DFT results

Formula & Space group & Case & Method & Energy of formation [eV per atom] \\
\hline
ordered PbI$_{1.5}$Br$_{0.5}$ & #11 & - & r2SCAN+rVV10 & -0.79 \\
YSeS & #129 & - & DFT (PBEsol) & -1.75 \\
Zn(BrO3)2 & P3 & - & r2SCAN+rVV10 & -0.23 \\
TlIBr & #119 & - & r2SCAN+rVV10 & -0.49 \\
VOs8Al5B4 & P4/mmm & - & r2SCAN meta-GGA & -0.40 \\
WNb$_{2}$O$_{8}$ & #8 & no spin & r2SCAN meta-GGA & -2.63 \\
BeZnBr$_{4}$ & #82 & - & r2SCAN meta-GGA & -1.10 \\
Tl2CdThSe4 & P2/m & - & r2SCAN meta-GGA & -1.11 \\